Calculated properties

1T-germanium disulfide (P-3m1) by Boltzmann equation in r²SCAN+rVV10 => r2SCAN BTE coherent share of κ_lat at 300 K 1.00 %, anisotropy factor κ_lat(max)/κ_lat(min) at T = 300 K from the BTE with the r2SCAN meta-GGA 5.77, minimum principal component of κph(300 K) from the BTE at the r²SCAN level 2.10 W/(m·K), mean relative spectral width of the phonon modes at 300 K from Boltzmann transport theory at the r²SCAN level 2.40 %, κl,avg (300 K, phonon BTE, r2SCAN) 8.78 W/(m·K)
Cu2CdSnTe2S2 (Fmm2) by Boltzmann equation in r²SCAN => r2SCAN BTE coherent share of κ_lat at 300 K 2.20 %, mean relative phonon linewidth at 300 K (r2SCAN) 3.1 %